Calculated properties

Formula; Symmetry; Method; Density of states within about 0.4 eV of the Fermi level [states/eV per atom]
Ag2ZnGeTe4; I-42m; r2SCAN+D3(BJ)-ATM; 0.140
Ta2WAu; Ama2; HSE12; 0.741